{"compound": "CoCuYBaO5", "space_group": "P4mm", "method": "r2SCAN+rVV10", "magnetic moment [μB per atom]": 0.00}